DFT results

When PbZnCu$_{2}$Te$_{4}$ in Aem2 is calculated with DFT (r2SCAN), the cell volume per atom is 29.6 Å3/atom.
When Ir$_{2}$FeCr in Pmmm (ε$_{biax}$ = +2% in the (001) plane) is calculated with DFT (LDA), the magnetic moment is 0.48 μB/atom.
We ran hybrid DFT (HSE06) on MoSn$_{2}$Se$_{2}$Te$_{4}$ in P3m1 and found that its DOS near E$_{F}$ (about ±0.2 eV) is 0.274 states/eV per atom.
When BSiAsN$_{4}$ in R3 is calculated with RPA@r2SCAN, the ΔE$_{f}$ is -0.45 eV per atom.
We ran DFT (PBEsol) on Mn$_{2}$MgC in R3m and found that its longitudinal wave velocity of the polycrystalline aggregate is 6.093 km/s, its isotropic aggregate V$_{S}$ is 3.766 km/s and its Debye temperature (elastic) is 542.4 K.
We ran DFT (PBEsol) on AsSeF in P63mc (remark: without LO-TO splitting) and found that its highest phonon wavenumber at q = 0 (without LO–TO splitting) is 330 1/cm.
When CrMn$_{2}$GeS$_{6}$ in R3 (uniaxially strained by +4.5% along [0001]) is calculated with hybrid DFT (HSE06), the magnetic moment is 1.03 μB/atom.
When MoNb$_{2}$HfS$_{8}$ in Imm2 is calculated with DFT (LDA) (remark: doubtful: it includes the strain energy of another functional's geometry), the ΔE$_{f}$ is -1.28 eV per atom.
When Ga$_{2}$Hg$_{3}$O$_{6}$ in R-3c is calculated with SevenNet-0+D3(BJ) (machine-learned potential), the single-crystal elastic constant C11 is 42.56 GPa, the single-crystal elastic constant C12 is 31.89 GPa, the single-crystal elastic constant C13 is 20.20 GPa, the single-crystal elastic constant C33 is 26.83 GPa and the single-crystal elastic constant C44 is 1.08 GPa.
When CI3F3Si in C2/m is calculated with rVV10, the electron effective mass is 1.03 m_e.
We ran DFT (PBEsol) on Ni$_{2}$NbV$_{3}$ in P4/mmm (remark: without LO-TO splitting) and found that its highest phonon wavenumber at q = 0 (without LO–TO splitting) is 253 1/cm.
When CePtSi in I41md is calculated with rVV10+SOC, the DOS near E$_{F}$ (about ±0.2 eV) is 2.243 states/eV per atom.
We ran PET-OMat-S (machine-learned potential) on La3Fe2N6 in I4/mmm and found that its single-crystal elastic constant C44 is 59.18 GPa, its Poisson's ratio from the Hill-averaged bulk and shear moduli is 0.280, its longitudinal wave velocity of the polycrystalline aggregate is 5.909 km/s, its isotropic aggregate V$_{S}$ is 3.266 km/s and its Debye temperature (elastic) is 455.4 K.
When InCdAu$_{6}$Sc$_{8}$ in C2/m is calculated with PET-OMAD-S (machine-learned potential) (remark: without LO-TO splitting), the highest phonon wavenumber at q = 0 (without LO–TO splitting) is 236 1/cm.
When ScCuS$_{2}$ in I-42d is calculated with DFT (r2SCAN), the ρ is 3.428 g/cc, the mean NN distance is 2.355 Å, the a is 5.431 Å, the c is 11.34 Å and the Sc-site bond length averaged over the 4 nearest neighbours is 2.455 Å.
We ran hybrid DFT (HSE06) on Hf$_{4}$BP$_{3}$ in Pm-3m (external pressure of 3 GPa) and found that its DOS near E$_{F}$ (about ±0.2 eV) is 0.222 states/eV per atom.
When Be$_{5}$Hg$_{3}$S$_{7}$Se in P3m1 (ε$_{biax}$ = +2.4% in the (10-10) plane) is calculated with CAM-B3LYP, the calculated lowest direct bandgap is 3.793 eV.
We ran DFT (LDA) on CoFeLa$_{2}$O$_{6}$ in R-3 and found that its magnetic moment is 0.50 μB/atom.
We ran DFT (r2SCAN) on Ru2CoNi2Al3 in R3m (+3% uniaxial strain along [1-100]) and found that its DOS near E$_{F}$ (about ±0.2 eV) is 0.550 states/eV per atom, its near-E$_{F}$ spin polarization is -51.53 %, its maximum local spin moment is 2.189 μB, its E$_{strain}$ is 8.047 meV/atom and its uniaxial tensile stress (negative in compression) is 6.806 GPa.
When Ga$_{3}$In$_{3}$PSb$_{5}$ in Pmm2 (-3.6% (001) biaxial strain, out-of-plane dimension fixed) is calculated with DFT (r2SCAN), the DOS near E$_{F}$ (about ±0.4 eV) is 0.354 states/eV per atom and the average in-plane normal stress (+ tensile, − compressive) is -5.134 GPa.
We ran MACE-MPA-0 (machine-learned potential) on SnRhSc in Pnma and found that its minimum optical phonon frequency ω$_{min}$ at the Γ point (imaginary modes negative) is 52.07 1/cm.
We ran PET-MAD-S 1.6+D3(BJ) (machine-learned potential) on CIN in P4/nmm and found that its single-crystal elastic constant C11 is 6.06 GPa, its single-crystal elastic constant C12 is 8.60 GPa, its single-crystal elastic constant C13 is 5.07 GPa, its single-crystal elastic constant C33 is 86.18 GPa and its single-crystal elastic constant C44 is 5.08 GPa.
We ran r2SCAN+rVV10 on Bi$_{4}$ScSe$_{7}$ in P-3m1 and found that its ρ is 7.090 g/cc, its mean NN distance is 2.835 Å, its a is 4.110 Å, its c is 22.95 Å and its Sc-site bond length averaged over the 6 nearest neighbours is 2.787 Å.
When Sn$_{2}$Ni$_{3}$Co in P-3m1 (-3.6% (0001) biaxial strain, out-of-plane dimension fixed) is calculated with r2SCAN+rVV10, the DOS near E$_{F}$ (about ±0.2 eV) is 0.600 states/eV per atom.